Computed values

Q: What does LDA give for a (001) film of TaNb2 (about 10 Å thick)?
A: The density of states within about 0.2 eV of the Fermi level is 1.062 states/eV per atom.